| crystal | symmetry | system | functional | remark | ΔE_sub [eV] |
|---|---|---|---|---|---|
| CuPN2 | I-42d | In substituting for Cu, 1 in 8 | PET-OMAD-S (machine-learned potential) | - | 2.19 |
| cubic MnGa4 | Im-3m | substitutional Pt on the Mn site, 1/8 substitution | r2SCAN+rVV10 | doubtful | 0.63 |
| orthorhombic SrCuO2 | - | substitutional S on the O site (3-fold site), 1/16 substitution | HSE06 | doubtful: it includes the strain energy of another functional's geometry | 1.92 |
| La8Rh3Co | R-3m | Zr substituting for La (next to 3 Rh), 1 in 16 | PBEsol | - | 0.66 |
| Cu2HgSnTe4 | I-42m | Fe substituting for Cu, 1 in 8 | PET-OMat-S+D3(BJ) (machine-learned potential) | - | 0.73 |
| trigonal Sn4PtS10 | P-3m1 | substitutional Sb on the S site (site 3 of 5), 1/30 substitution | MS-PBEl | doubtful: it includes the strain energy of another functional's geometry | 2.03 |
| orthorhombic Ga2Al3N5 | Imm2 | substitutional Ge on the Ga site, 1/10 substitution | r2SCAN+D3(BJ)-ATM | doubtful: it includes the strain energy of another functional's geometry | 2.85 |
| tetragonal MgZnGaAl2 | I4mm | substitutional Hg on the Al site, 1/10 substitution | LDA | doubtful: it includes the strain energy of another functional's geometry | 0.14 |